DFT results

Compound & System & Theory & Remark & Result \\
\hline
the reaction CH3C(CH2)OH* → CH3C(CH)OH* + H* on Ir(211) & - & r²SCAN+rVV10//rev-vdW-DF2 & the same calculation in rev-vdW-DF2 missed its lab check & forward activation barrier from the adsorbed reactant 0.30 eV; saddle-point energy with respect to the gaseous reactant -2.17 eV \\
HCOOH* → COOH* + H* on Mo(110) precovered with 5.3 Cl/nm² & 1.12 nm² cell & RPBE//rev-vdW-DF2 & the layer rearranges into a higher form than its reference, and a lower one may exist; the barrier may be too high, as the path starts above the reactants' lowest state & forward activation barrier from the adsorbed reactant 0.19 eV \\
the reaction CH3CH* → CH3C* + H* on Ru(10-11) & - & RPBE//rev-vdW-DF2 & - & forward activation barrier from the adsorbed reactant 0.07 eV \\
the reaction CCN* → C2* + N* on Si-terminated tetragonal MoSi2(112) & - & RPBE//rev-vdW-DF2 & a much lower path may exist & forward activation barrier from the adsorbed reactant 2.09 eV \\
the reaction Ta(NH2)F2* → Ta(NH)F2* + H* on N-terminated ε-TaN(10-11) & - & r²SCAN+rVV10//rev-vdW-DF2 & the same calculation in rev-vdW-DF2 missed its lab check & forward activation barrier from the adsorbed reactant 1.18 eV \\
the reaction CH3NH2* → CH2NH2* + H* on Al-terminated Al3Ti(110) & - & r²SCAN+rVV10//rev-vdW-DF2 & the same calculation in rev-vdW-DF2 missed its lab check & forward activation barrier from the adsorbed reactant 1.74 eV; saddle-point energy with respect to the gaseous reactant 0.59 eV \\
surface reaction cyclo[CH(SiCl2)CHCHCHCH](ads) → Cp(ads) + SiCl2(ads) on Si-terminated C49-TiSi2(021) (a < c < b setting) & - & r²SCAN+rVV10//rev-vdW-DF2 & the same calculation in rev-vdW-DF2 missed its lab check & forward activation barrier from the adsorbed reactant 0.74 eV \\
loss of one Cl atom from adsorbed Nb(CH3)Cl2 to the surface, forming Nb(CH3)Cl* and Cl*, on Si-terminated NbSi2(10-12) & - & RPBE//rev-vdW-DF2 & the surface itself rearranges & forward activation barrier from the adsorbed reactant 0.46 eV \\
elementary step CH3CHC(O)CHCHCHC* + * → CH2CHC(O)CHCHCHC* + H* on Rh(111) & - & optB88-vdW//rev-vdW-DF2 & the same calculation in rev-vdW-DF2 missed its lab check & forward activation barrier from the adsorbed reactant 0.75 eV \\
loss of one Cl atom from adsorbed SiCl3F to the surface, forming SiCl2F* and Cl*, on Si-terminated CoSi2(111) & - & RPBE//rev-vdW-DF2 & the reactant is unbound in this method, so this means little & forward activation barrier from the adsorbed reactant 1.34 eV \\
the reaction Al(CH3)2ClI* → Al(CH3)ClI* + CH3* on Al-terminated θ-CuAl2(001) & - & r²SCAN+rVV10//rev-vdW-DF2 & the same calculation in rev-vdW-DF2 missed its lab check & forward activation barrier from the adsorbed reactant 0.18 eV \\
Al(CH3)2ClF(ads) → Al(CH3)2F(ads) + Cl(ads) on Al-terminated γ-TiAl(110) & - & optB88-vdW//rev-vdW-DF2 & the same calculation in rev-vdW-DF2 missed its lab check & forward activation barrier from the adsorbed reactant 0.51 eV \\
splitting of SiH3CH3* into CH3* and SiH3* on the NiSi2(111) surface with silicon as the outermost layer & - & optB88-vdW//rev-vdW-DF2 & the same calculation in rev-vdW-DF2 missed its lab check & forward activation barrier from the adsorbed reactant 1.68 eV; saddle-point energy with respect to the gaseous reactant 1.33 eV \\
the reaction MoO(NH)* → MoON* + H* on Mo/N-terminated β-Mo2N(001) & - & r²SCAN+rVV10//rev-vdW-DF2 & the same calculation in rev-vdW-DF2 missed its lab check & forward activation barrier from the adsorbed reactant 1.69 eV \\
loss of one F atom from adsorbed AlH3F to the surface, forming AlH3* and F*, on Al-terminated RuAl(100) & - & rev-vdW-DF2 & this method missed its lab check & forward activation barrier from the adsorbed reactant 0.87 eV \\
surface reaction CH3NH2* → CH3NH* + H* on the Si-terminated MnP-type RhSi(011) surface (axes b < a < c) & - & RPBE//rev-vdW-DF2 & - & forward activation barrier from the adsorbed reactant 0.88 eV; saddle-point energy with respect to the gaseous reactant 0.06 eV \\
loss of one Br atom from adsorbed ScBr3 to the Al/Sc-terminated Al3Sc(111) surface, leaving ScBr2* and Br* & - & optB88-vdW//rev-vdW-DF2 & the same calculation in rev-vdW-DF2 missed its lab check & forward activation barrier from the adsorbed reactant 0.81 eV; saddle-point energy with respect to the gaseous reactant -2.48 eV \\
cyclo[CCHCHCHCH](ads) → CHCHCHCHC(ads) on Co(0001) & - & optB88-vdW//rev-vdW-DF2 & the same calculation in rev-vdW-DF2 missed its lab check & forward activation barrier from the adsorbed reactant 0.46 eV \\
loss of one H atom from adsorbed CH2NH2 to the Co/Si-terminated CoSi(100) surface, leaving CH2NH* and H* & - & optB88-vdW//rev-vdW-DF2 & the same calculation in rev-vdW-DF2 missed its lab check & forward activation barrier from the adsorbed reactant 1.42 eV \\